First-principles data

transition-state theory on rev-vdW-DF2//r2SCAN+rVV10 predicts that the reaction N-H* + Hf(NMe2)4 → N-Hf(NMe2)3* + HNMe2 (Hf(NMe2)4 = tetrakis(dimethylamido)hafnium) at a full inhibitor layer of methanesulfonic acid (bound by MeSO3H + NH2* → CH3SO3* + NH3; 3.4 per nm²) on amorphous Si3N4, surface groups: 4.3 NH2/nm² + 4.3 NH/nm² (in-plane cell area 1.16 nm², pressure of the gas 10 Pa) (remark: not checked against measurements; its edge-sharing tetrahedra may be unusually reactive; one patch of a glass that a learned potential made; the slab has a lower form; with estimated vibrations) has a log₁₀ of the net reaction rate per surface site (s⁻¹) at 150 °C, side reactions ignored of -28.5, a log₁₀ of the net reaction rate per surface site (s⁻¹) at 250 °C, side reactions ignored of -24.2 and a log₁₀ of the net reaction rate per surface site (s⁻¹) at 350 °C, side reactions ignored of -21.3.
rev-vdW-DF2 predicts that the (011) surface of ZrSi2 (space group Cmcm) (outer planes as cut: Zr/Si/Si/Zr at depths of 0.0/0.2/0.6/0.8 Å, axes: 3.7 × 14.8 × 3.7 Å) (remark: not checked against measurements) has a WF of 3.94 eV. As measured, ZrSi2 (Cmcm) has a work function of 3.95 eV.
r2SCAN meta-GGA gives Cu substituting for Pt at the unstable stacking fault for 1/6[11-2] slip on (111) in Pt (platinum) (space group Fm-3m) (remark: not checked against measurements) a segregation energy at the site closest to the fault plane (negative = bound) of 0.065 eV, a minimum segregation energy among sites near the fault, negative if attractive of -0.023 eV and a change in fault energy per 1% of sites, estimated for a dilute random solid solution of -2.1 mJ/m².
r2SCAN+rVV10//rev-vdW-DF2 gives the reaction CHNH* → CNH* + H* on Ru(10-15) (remark: not checked against measurements) a ΔE_rxn (species adsorbed separately) of -0.65 eV.